DFT results

formula; case; theory; remark; ⁶⁹Ga isotropic hyperfine coupling [MHz]; anisotropic part (A∥ − a_iso)/2 of the ⁶⁹Ga hyperfine interaction [MHz]
GaN; Ga-site Zn neighboring an interstitial F atom (Zn_Ga–F_i), charge -1, spin 1/2, about Cs symmetry, nucleus: Ga with 4 N at 1.95 to 1.96 Å, 2.68 Å from the atom with the most spin; PBEsol on HSE06 geometries; the isotropic part lacks core polarization; -14.4; 0.94
beta-Ga2O3; Ga-site Sr (Sr_Ga), charge +1, spin 1, on the Ga site with 6 O at a mean 2.00 Å, about Cs symmetry, nucleus: Ga with 6 O at 1.92 to 2.07 Å, 3.24 Å from the atom with the most spin, mean of 2 alike; r2SCAN on HSE06 geometries; "a lower, rearranged state exists; the isotropic part lacks core polarization; in a test radical the isotropic part was over 25% off the all-electron value"; -17.7; 0.24
GaAs; As-site N neighboring Ga-site Si (N_As–Si_Ga), charge 0, spin 1/2, about Cs symmetry, nucleus: Ga with 4 As at 2.45 to 2.48 Å, 6.7 Å from the atom with the most spin, mean of 2 alike; r2SCAN on HSE06 geometries; "this charge is never the stable one; probably depends on the cell's size; rough, as it's sensitive to the k-mesh; the isotropic part lacks core polarization; in a test radical the isotropic part was over 25% off the all-electron value"; 107; 1.89